| compound | symmetry | theory | calculated band gap with spin-orbit coupling [eV] |
|---|---|---|---|
| orthorhombic NiPt5Cu6 | Immm | r2SCAN | 0.00 |